| crystal | symmetry | system | method | electron affinity [eV] |
|---|---|---|---|---|
| Y2GaAlN4 | Cm | (010) surface, 7.0 Å film | HSE06@PBE | 1.83 |